## Th₇Ir₃(0001) surface (P6₃mc, No. 186), 3 Ir termination above 3 Th and, on the other side, 4 Th termination above 3 Th
r²SCAN results
mean surface energy: 1.23 J/m²
mean tensile surface stress averaged over directions: -0.1 N/m

## ordered FeSe₁.₅S₀.₅(001) surface (Pm, No. 6), Se termination above Fe and Se and, on the other side, Se termination above Fe and S
r²SCAN results
mean surface energy: 1.12 J/m²
empty surface states below conduction bottom: 0.72 eV
mean tensile surface stress averaged over directions: 1.1 N/m

## V5Ge3 (P63/mcm), (0001) surface, ending in 2 V over V3Ge3 and, on the other side, ending in V3Ge3 over 2 V
r²SCAN results
mean surface energy: 1.73 J/m²
mean tensile surface stress averaged over directions: 2.1 N/m

## YSn₂(010) surface (Cmcm, No. 63), 2 Sn termination above Y and, on the other side, Y termination above Sn
r²SCAN results
mean surface energy: 0.95 J/m²
mean tensile surface stress averaged over directions: 0.0 N/m

## V5CrSi2 (P-4m2), (100) surface, ending in half a plane of V over V2Si and, on the other side, ending in half a plane of V over VCrSi
r²SCAN results
mean surface energy: 2.57 J/m²
mean tensile surface stress averaged over directions: 2.0 N/m

## TiCuGe (Pnma), (001) surface, ending in Cu over Cu and, on the other side, ending in Ge over Ti
r²SCAN results
mean surface energy: 1.78 J/m²
mean tensile surface stress averaged over directions: 1.6 N/m

## YPtSn(0001) surface (P6̄2m, No. 189), Pt₂Sn₃ termination above Y₃Pt and, on the other side, Y₃Pt termination above Pt₂Sn₃
r²SCAN results
mean surface energy: 1.51 J/m²
mean tensile surface stress averaged over directions: 0.9 N/m

## C15 HfCo₂(111) surface, Hf termination above Co and, on the other side, 3 Co termination above Hf
r²SCAN results
mean surface energy: 2.70 J/m²
mean tensile surface stress averaged over directions: 1.6 N/m

## Ba₂PdGa₁₀(101) surface (I4/mmm, No. 139), half a plane of Ba termination above Ga and Pd and, on the other side, half a plane of Ba termination above Ga and Ga
r²SCAN results
mean surface energy: 0.83 J/m²
mean tensile surface stress averaged over directions: 1.2 N/m

## rhombohedral AgTaO₃(101̄1) surface (R3c, No. 161), half a plane of AgO termination above O
r²SCAN results
mean surface energy: 1.01 J/m²
mean tensile surface stress averaged over directions: 0.7 N/m

## Y5ScMg4 (P4/mmm), (100) surface, ending in ScMg4 over 5 Y and, on the other side, ending in 5 Y over ScMg4
r²SCAN results
mean surface energy: 1.02 J/m²
mean tensile surface stress averaged over directions: 1.4 N/m

## MgS(011̄2) surface (R3m, No. 160), half a plane of Mg termination above S, Mg, S and Mg and, on the other side, half a plane of Mg termination above S, Mg and S
r²SCAN results
mean surface energy: 0.76 J/m²
filled surface states above valence top: 1.06 eV
mean tensile surface stress averaged over directions: -0.1 N/m